Computed values

- ZrMg in P4/mmm, at the lattice parameters of PdMg: WC lowest q = 0 optical phonon frequency ν_opt (minus sign if imaginary) 377.9 cm-1
- LuScSi2O7 in C2, under biaxial strain of +1.2% in the (100) plane: DFT (PBEsol) lattice constant a 6.562 Å, cell length b 8.733 Å, unit-cell parameter c 4.757 Å, D_calc 4.845 g/cm³, average nearest-neighbor distance ⟨d_NN⟩ 1.730 Å, distance from scandium to the closest atom in its first coordination shell 2.104 Å
- cubic BaCl2 in Fm-3m: DFT-LDA (remark: doubtful) conduction-band effective mass 0.85 m_e
- TiTa8AlC6 in P-6m2, -2% uniaxial strain along [11-20]: DFT (PBE) atomic volume 13.0 Å³/atom
- Hf5NbN6 in P-3m1, under biaxial strain of +0.5% in the (0001) plane: r2SCAN meta-GGA lattice constant a 3.197 Å, unit-cell parameter c 15.50 Å, D_calc 12.94 g/cm³, average nearest-neighbor distance ⟨d_NN⟩ 2.241 Å, distance from nitrogen to the closest atom in its first coordination shell 2.204 Å, longest N bond length in the first coordination shell 2.270 Å
- WS3 in Pm-3m: DFT (PBE) atomic volume 25.7 Å³/atom
- PbSc2Te4 in I-4m2, at 3 GPa: DFT (PBEsol) (remark: doubtful: the gap is so narrow that the bands may be inverted) conduction-band effective mass 0.37 m_e
- Pb2ZrSnSe6 in Cm, +0.75% shear strain between [100] and [010]: DFT (PBEsol) directionally averaged hole effective mass (harmonic mean) 0.815 m_e, E(ε) − E(0) 0.057 meV/atom, shearing stress (τ) 0.081 GPa
- BiNbO4 in I-4m2, at a pressure of 5 GPa: DFT (PBE) volumetric strain -3.262 %
- Ba2TiMoO6 in Fm-3m: DFT-LDA density of electronic states g(E) within roughly 0.2 eV on either side of the Fermi level 0.309 states/eV per atom
- Hf3NbS8 in P2/m, uniaxial strain ε = +1.5% along [010]: r²SCAN+D3(BJ) (remark: doubtful) density of electronic states g(E) within roughly 0.4 eV on either side of the Fermi level 0.246 states/eV per atom
- Zr2PtNi in Amm2, under biaxial strain of -0.75% in the (001) plane: DFT (PBE) density of electronic states g(E) within roughly 0.2 eV on either side of the Fermi level 0.584 states/eV per atom, ⟨v_F⟩ 3.518 10⁵ m/s
- pyrochlore Dy2Hf2O7: DFT (PBEsol) net spin moment 0.91 μ_B/atom
- In2BAs3 in P3m1, -1% uniaxial strain along [0001]: DFT (PBEsol) mean lateral strain ε_lat 0.309 %
- ordered Ge0.4Si0.6C in R3m: r²SCAN+rVV10 (remark: doubtful: it includes the strain energy of another functional's geometry) formation energy 0.48 eV per atom
- InGaO3 in R-3: HSE06@PBE computed band gap 3.30 eV; vs measured: InGaO3 (β-Ga2O3 type, C2/m): band gap = 3.3 eV (approximate)
- 2H-SiC in P63mc: DFT (PBE) computed minimum direct band gap 3.928 eV; vs measured: SiC (cubic, F-43m): smallest direct gap = 6.0 eV (300 K)
- FePtPdNi in Pmmm, under biaxial strain of -1.2% in the (010) plane: BLYP density of electronic states g(E) within roughly 0.2 eV on either side of the Fermi level 0.967 states/eV per atom, ⟨v_F⟩ 2.961 10⁵ m/s, DOS spin polarization near E_F -58.07 %, maximum atom-resolved spin moment 3.102 μ_B
- Zn2BiBr in R3m: PBE+D3(BJ) density of electronic states g(E) within roughly 0.2 eV on either side of the Fermi level 0.162 states/eV per atom, ⟨v_F⟩ 3.943 10⁵ m/s
- Sn2Ge2Se3Te in P4/mmm: SevenNet-0 (machine-learned potential) atomic volume 26.5 Å³/atom
- Zn2PbP2 in P-4m2: PET-MAD-S 1.6 (machine-learned potential) G_Hill 5.16 GPa, VRH Young's modulus 15.10 GPa, second-order elastic constant C11 83.05 GPa, second-order elastic constant C12 73.16 GPa, second-order elastic constant C13 55.07 GPa, second-order elastic constant C33 99.99 GPa
- ordered Hf0.5Zr0.5O2 in I41/a, under biaxial strain of +2% in the (001) plane: r2SCAN meta-GGA conduction-band effective mass 0.86 m_e
- BiAlO3 in R3m: DFT (PBEsol) atomic volume 11.1 Å³/atom
- In2NAs in P3m1, under biaxial strain of -1.5% in the (0001) plane: PET-OMat-S (machine-learned potential) atomic volume 21.9 Å³/atom
- Mn2CoNi2 in I4mm: MACE-MPA-0 (machine-learned potential) atomic volume 11.0 Å³/atom
- Ti5CN4 in R-3m: DFT (PBEsol) density of electronic states g(E) within roughly 0.2 eV on either side of the Fermi level 0.377 states/eV per atom
- MoSnSi in P3212: DFT (PBEsol) second-order elastic constant C33 339.1 GPa, second-order elastic constant C44 102.8 GPa
- ordered ZnS0.5Se0.5 in P3m1, +3% biaxial strain parallel to (0001), zero out-of-plane strain: SevenNet-0 (machine-learned potential) E(ε) − E(0) 17.25 meV/atom, mean biaxial stress (tension positive) 3.919 GPa
- PtFe in Pm-3m, at the lattice parameters of CoFe: DFT (PBE) maximum atom-resolved spin moment 2.463 μ_B; vs measured: unstrained PtFe (CuAuI type, P4/mmm): ordered moment = 2.8 μB (for Fe, 300 K, atomically ordered)
- Rb2Na2OBr2 in I4/mmm: PBE+D3(BJ) atomic volume 31.4 Å³/atom
- ordered Sn0.5Ge0.5 in P63mc, uniaxial strain ε = -2.4% along [0001]: DFT (PBE) density of electronic states g(E) within roughly 0.2 eV on either side of the Fermi level 0.039 states/eV per atom
- Ba3Pb2O7 in I4/mmm: r2SCAN meta-GGA (remark: doubtful) directionally averaged hole effective mass (harmonic mean) 2.202 m_e